First-principles data

Task: estimate the r2SCAN result for Sn diffusing interstitially in cubic Y2O3 (Ia-3) (path: the lowest for long-range travel, charge +4) (remark: not checked against measurements).
Answer: lowest principal value of the saddle's elastic dipole less the ground state's orientation average (positive if it expands the crystal) -8.7 eV, middle principal value of the saddle's elastic dipole less the ground state's orientation average (positive if it expands the crystal) 8.5 eV and highest principal value of the saddle's elastic dipole less the ground state's orientation average (positive if it expands the crystal) 22.1 eV